First-principles data

Within r2SCAN, the (100) facet of orthorhombic BaBF5 [Pmn2_1] (7.4 Å film) is found to have a CBM depth below vacuum of 1.07 eV.

The (010) facet of monoclinic Cu2HfS3 [P2_1/m] (9.1 Å film) was studied in PBEsol, where its CBM depth below vacuum equals 4.85 eV.

Within HSE06, the (110) facet of monoclinic BaSn2O3 [C2/c] (5.0 Å film) is found to have a CBM depth below vacuum of 2.59 eV.

Within PBEsol, the (110) surface of Pb2CdSnTe4 [P4mm] (9.5 Å film) is found to have a CBM depth below vacuum of 4.01 eV.

A sheet of ZnIn2S4 [R3m] (1 layer) was studied in r2SCAN+D4 (remark: doubtful), where its CBM depth below vacuum equals 4.06 eV.

Within HSE06+D3, a 2D form of monoclinic Al2Se5 [C2/m] (1 layer) is found to have a CBM depth below vacuum of 3.62 eV.

The (100) surface of SrTe2 [I4/mcm] (13.8 Å film) was studied in HSE06, where its CBM depth below vacuum equals 3.48 eV.

The (11-20) facet of rhombohedral LiCrSe2 [R-3m] (11.0 Å film) was studied in HISS, where its CBM depth below vacuum equals 4.75 eV.

Within HSE06, the (110) facet of monoclinic BaAgAsTe3 [P2_1/m] (7.8 Å film) is found to have a CBM depth below vacuum of 3.12 eV.

A neutral vanadium-on-phosphorus antisite defect in a sheet of oxovanadium(V) phosphate (28-atom cell) was studied in r2SCAN, where its CBM depth below vacuum equals 6.11 eV.

A sheet of gray As [R-3m] (1 layer) was studied in LDA, where its CBM depth below vacuum equals 4.06 eV.

Within SCAN+rVV10, the (110) surface of NaCdAs [F-43m] (9.2 Å film) is found to have a CBM depth below vacuum of 3.26 eV.

A sheet of WMoS3Se was studied in PBEsol (remark: doubtful), where its CBM depth below vacuum equals 4.09 eV.

Within HSE12s, a sheet of Hf2Zr3S7Se3 is found to have a CBM depth below vacuum of 5.04 eV.

Within r2SCAN, the (010) surface of CdZn3Te4 [Cm] (6.5 Å film) is found to have a CBM depth below vacuum of 3.52 eV.

Within HSE06, the (10-10) surface of Pb3CdS2Se2 [R-3m] (6.0 Å film) is found to have a CBM depth below vacuum of 4.25 eV.